| Compound | Space group | Functional | Bulk modulus B [GPa] |
|---|---|---|---|
| Ti3P-type SiTa3 | - | r²SCAN | 221 |
| TaCo4Be3 | P4/mmm | r²SCAN | 222 |